Calculated properties

| crystal | system | method | remark | Hirshfeld moment of Mn [μB] | net spin moment [μB] |
|---|---|---|---|---|---|
| lone manganese adatom on suspended monolayer graphene with a subnanometre pore of one missing C6 ring, its 6 rim atoms replaced by nitrogen | adatom at its binding site | r2SCAN+rVV10 | the spin state depends on the k-mesh | 4.73 | 4.55 |